- Ga5N2As3 (R3m), at 3 GPa: r2SCAN meta-GGA lattice parameter along the a axis 3.654 angstrom, lattice parameter c 45.12 angstrom, mass per unit volume 5.743 g/cm3, mean NN distance 2.152 angstrom